compound	case	theory	remark	result
aqueous-phase hydrolysis of the Ga-Sb linkage by H3O⁺ in the Ga(OH)2(H2O)-SbH2 cluster representing GaSb	3 further explicit waters, etchant at 1 mol/L, hydrolysis	ωB97M-V/C-PCM//B3LYP-D4	this method missed its lab check; includes the metal's uptake of water; the metal may hold too few waters	ΔG(separated reactants → reactant complex) at 25 °C -21.4 kJ/mol; Gibbs energy of the first transition state relative to the separated reactants (3 H transfers, 25 °C) 94.3 kJ/mol; free energy ΔG of the uncleaved intermediate (no group other than water added to the metal) measured from the separate reactants at 25 °C 54.2 kJ/mol; Gibbs energy of the second transition state relative to the separated reactants (Ga-O forms and Ga-Sb breaks, 25 °C) 59.0 kJ/mol; G_rel of the product complex (25 °C, reference: infinitely separated reactants) 23.7 kJ/mol
single Ir atom on free-standing ML 1H-WS2 with an in-plane S divacancy, both vacancies in the top face at adjacent sites	where it lands from above	r2SCAN+rVV10	this method missed its lab check	h above the central plane of the sheet 1.75 Å
hydroxylated α-Al2O3(0001), with 15.3 bridging OH per nm²	Al atom (in CH4AlO; bonded to O and C, and to 2 O of the surface) of the adsorbed product of the step O-AlMe2* + H2O → O-AlMe(OH)* + CH4 (earlier: AlMe3 monomer binds at O-H and loses Me as CH4), coverage 0.73 per nm²	r2SCAN+rVV10	the product may have lower forms	bonded Al–O distance 1.78 Å; bonded Al–C distance 1.97 Å; minimum adsorbate–substrate bond length d(Al–O) 1.77 Å; longest Al–O(surf) bond length 1.91 Å; Δz above the uppermost heavy atom of the adsorbate-free surface 1.3 Å
amorphous In-Ga-Zn-O (In:Ga:Zn = 4:2:3)	O atom (bonded to 1 In, 2 Ga and 1 Zn; 2.98 Å from the defect) at interstitial H (charge -1; as H on metal; nearest metals Zn at 1.6 Å, Zn at 2.0 Å, Ga at 2.5 Å, In at 3.2 Å and In at 3.2 Å)	HSE06 on r2SCAN geometries	such values missed their lab check; a learned potential made the glass; usually not the lowest form at this charge	¹⁷O NMR quadrupolar coupling parameter C_Q 3.13 MHz